First-principles data

According to r2SCAN+SOC, CaSnS₂F (#129) (remark: The undoped crystal's own electrons and holes change the coefficient by 10 μV/K or more up to 10²⁰ per cm³ at 300 K, up to 10²¹ at 600 K and up to 10²¹ at 900 K, and the second set's often at heavier doping and lower temperature too. Those values, of which some even have their sign reversed, hang on the overlap, and on giving electrons and holes the same relaxation time. r2SCAN can close a real gap) has an electrical conductivity per relaxation time σ/τ of the undoped material at 300 K of 360 ×10¹⁸ per Ω m s, an electrical conductivity per relaxation time σ/τ of the undoped material at 600 K of 360 ×10¹⁸ per Ω m s and an electrical conductivity per relaxation time σ/τ of the undoped material at 900 K of 350 ×10¹⁸ per Ω m s.
According to DFT (r2SCAN), Sr2Ag2IrO6 (C2/m) (remark: has imaginary modes; may be too low, without LO-TO splitting) has a highest lattice vibrational frequency of 688 1/cm.
According to r2SCAN and HSE06, Ag₃MgF₇ (#12) has a frequency ω of the strongest infrared-active mode of 405 1/cm, an intensity of the strongest infrared line of 644 km/mol, a ΣI_IR of 3083 km/mol and a highest polar LO phonon frequency of 532 1/cm.
According to r2SCAN+SOC, holes in YMgInS₄ (#74) (remark: The undoped crystal's own electrons and holes change the coefficient by 10 μV/K or more up to 10¹⁸ per cm³ at 900 K, and the second set's often at heavier doping and lower temperature too. Those values hang on the gap, and on giving electrons and holes the same relaxation time. r2SCAN usually makes a gap too narrow. HSE06 gives these bands a gap of 1.69 eV) has a peak τ-scaled power factor σS²/τ at 300 K of 14 ×10¹⁰ W/(m K² s), a peak τ-scaled power factor σS²/τ at 600 K of 35 ×10¹⁰ W/(m K² s) and a peak τ-scaled power factor σS²/τ at 900 K of 49 ×10¹⁰ W/(m K² s).
At the DFT (r2SCAN) level, AgScCr₂O₈ (#119) shows an electron polaron coupling constant α of 2.44, an electron polaron binding energy of 122 meV, an effective mass of the electron polaron of 2.3 m_0, a hole polaron coupling constant (Froehlich alpha) of 3.20, a polaron binding energy E_p (holes) of 162 meV and a m_pol (holes) of 4.8 m_0.
At the DFT (r2SCAN) level, Ba₂PrSbO₆ (#148) shows a mean coefficient of linear thermal expansion at 100 K of 5.2 ppm/K, a mean coefficient of linear thermal expansion at 200 K of 7.2 ppm/K, a mean coefficient of linear thermal expansion at 300 K of 8.3 ppm/K, a mean coefficient of linear thermal expansion at 400 K of 8.8 ppm/K, a mean coefficient of linear thermal expansion at 500 K of 9.1 ppm/K and a mean coefficient of linear thermal expansion at 700 K of 9.5 ppm/K.
At the HSE06+SOC level, holes in ordered Mg₀.₅Zn₀.₅S (#8) shows a Seebeck coefficient at 600 K and a carrier concentration of 1e+18 cm⁻³ of 721 μV/K, a Seebeck coefficient at 600 K and a carrier concentration of 1e+19 cm⁻³ of 523 μV/K, a Seebeck coefficient at 600 K and a carrier concentration of 1e+20 cm⁻³ of 328 μV/K and a Seebeck coefficient at 600 K and a carrier concentration of 1e+21 cm⁻³ of 150 μV/K.
At the DFT (r2SCAN) level, ScTaO₄ (#14) shows an average LO phonon energy of 77 meV.
At the DFT (r2SCAN) level, Ba₃MgIr₂O₉ (#164) (temp. 600 K) (remark: metallic, and in good metals electrons carry most of the heat; the lattice part leaves out scattering by electrons, so may be too high) shows a lattice thermal conductivity along the a axis within a single 100 nm grain of 2.6 W/(m K), a lattice thermal conductivity along the b axis within a single 100 nm grain of 2.6 W/(m K) and an intragrain lattice thermal conductivity along c for a grain size of 100 nm of 2.2 W/(m K).
At the DFT (r2SCAN) level, Cu₂V₂O₇ (#2) shows an average second-order on-site IFC of Cu atoms of 203 N/m, an average second-order on-site IFC of V atoms of 724 N/m and an average second-order on-site IFC of O atoms of 247 N/m.
According to HSE06+SOC, electrons in KAgSe (#129) has a Seebeck coefficient at 600 K and a carrier concentration of 1e+18 cm⁻³ of -381 μV/K, a Seebeck coefficient at 600 K and a carrier concentration of 1e+19 cm⁻³ of -193 μV/K and a Seebeck coefficient at 600 K and a carrier concentration of 1e+20 cm⁻³ of -63 μV/K.
At the DFT (r2SCAN) level, TbNiAl (#189) shows a ħω_ph at 50% of cumulative ρ(77 K) of 11 meV.
At the DFT (r2SCAN) level, CdSiP₂ (#122) shows an average electronic dielectric constant of 9.61.
According to DFT (r2SCAN), Ba3ZnTiWO9 (P63mc) has an rms vibrational amplitude of barium along a single axis at T = 0 K of 0.037 Å, an rms vibrational amplitude of zinc along a single axis at T = 0 K of 0.042 Å, an rms vibrational amplitude of titanium along a single axis at T = 0 K of 0.039 Å, an rms vibrational amplitude of tungsten along a single axis at T = 0 K of 0.028 Å and an rms vibrational amplitude of oxygen along a single axis at T = 0 K of 0.060 Å.
According to DFT (r2SCAN), DyBi₂O₄Br (#123) has a ΔE_f of -2.19 eV per atom.
At the r2SCAN+SOC level, holes in SrTi₂O₅ (#5) shows a Seebeck coefficient at 900 K and a carrier concentration of 1e+18 cm⁻³ of 752 μV/K, a Seebeck coefficient at 900 K and a carrier concentration of 1e+19 cm⁻³ of 553 μV/K, a Seebeck coefficient at 900 K and a carrier concentration of 1e+20 cm⁻³ of 354 μV/K and a Seebeck coefficient at 900 K and a carrier concentration of 1e+21 cm⁻³ of 149 μV/K.